r²SCAN+rVV10 predicts that Te2S3 [P1] has a calculated lowest direct bandgap of 0.70 eV.

HSE06 gives rhombohedral calcium phosphide (Ca$_3$P$_2$) [R-3c] a calculated lowest direct bandgap of 2.19 eV.

r²SCAN+rVV10 gives BiGeS4 [P-1] a calculated lowest direct bandgap of 1.13 eV.

r2SCAN gives trigonal BN$_5$Si$_3$ [P-3] a calculated lowest direct bandgap of 4.86 eV.

r²SCAN+rVV10 gives triclinic MoS$_4$Sb [P-1] a calculated lowest direct bandgap of 0.22 eV.

HSE06 predicts that Cd3BeTe4 [Cmc21] has a calculated lowest direct bandgap of 1.98 eV, a crystal density of 5.64 g cm⁻³ and a decomposition energy (negative if stable) of 43 meV atom⁻¹.

HSE06 predicts that monoclinic BeO$_5$Si$_2$ [C2/m] has a calculated lowest direct bandgap of 7.50 eV.

HSE06 gives trigonal zinc iron technetium oxide (Zn$_2$Fe$_2$Tc$_2$O$_9$) [P-3c1] a calculated lowest direct bandgap of 2.63 eV.